Computed values

[rev-vdW-DF2] C absorbed interstitially just under the Al-terminated (001) surface of CuAl2 (θ phase), 1.4 C nm⁻², minimum-energy site for 2.15 Å ≤ depth ≤ 5 Å: height h of C above the top atoms of the bare surface = -3.58 Å, shortest C–Al distance = 1.98 Å, q_Bader(C) = -2.76 e